First-principles data

| Formula | Case | Theory | Remark | Result |
|---|---|---|---|---|
| hydroxylated m-HfO2(001) at a bridging OH coverage of 7.6 nm⁻² | O atom (bonded to N, and to Hf of the surface) of intact adsorbed N2O, at a coverage of 0.95/nm² | r²SCAN ΔSCF on r²SCAN+rVV10 geometries | not checked against measurements | initial-state part of the O 1s shift (relative to O bonded to N in gaseous N2O) 0.82 eV |
| Cl:Si0.5Ge0.5(100)-(2×1) with both atoms of every dimer singly Cl-terminated | O atom (in O3Ru; bonded to Ru) of reacted RuO4 (split into O2Ru (on Ge and Si), O (on Ge and Si) and O (on Si)), at a coverage of 0.82/nm² | r²SCAN ΔSCF on r²SCAN+rVV10 geometries | not checked against measurements; one random arrangement of the alloy; other products may be lower | initial-state part of the O 1s shift (relative to O bonded to Ru in gaseous RuO4) -0.40 eV |
| hydroxylated hexagonal La2O3(0001), with 10.0 OH per nm² | surface O atom (bonded to 4 La; 3.4 Å below the adsorbate-free surface's top heavy atom) beside reacted ClF3 (split into ClF2 (on La) and F (on La)), coverage 0.83 per nm² | r²SCAN ΔSCF on r²SCAN+rVV10 geometries | its lab check passed, but had no case like this; one of several forms of this termination; the surface is metastable, as it has a lower form; the substrate's O line converged slowly; other products may be lower | initial-state part of the O 1s shift (relative to the substrate's own line) -0.13 eV |